Computed values

At the r2SCAN+rVV10 level, a shorted capacitor of wurtzite Al0.67Sc0.33N (0001) between Pt(111) electrodes (8 cation planes thick, ordered alloy with zigzag chains of the rarer cation, fcc Pt strained to fit the film, abrupt single-domain model, with Ta in place of the metal of the electrode's first plane at its top interface, polarized away from the top interface, at the interface that the polarization points away from) (remark: not checked against measurements; an electrode reconstructed) shows an areal density of contacts from the film's Sc to the electrode's Ta of 14.5 per nm², a shortest length of contacts from the film's Sc to the electrode's Ta of 2.77 Å and a mean length of contacts from the film's Sc to the electrode's Ta of 3.25 Å.